Q: What does rev-vdW-DF2 give for SiH(CH3)3 adsorbed on Ru(0001) precovered with 2.5 acac per nm² (1.59 nm² cell, acac: acetylacetonate)?
A: The C–Si bond distance in the adsorbate is 1.88 Å and the Si–H bond distance in the adsorbate is 1.50 Å.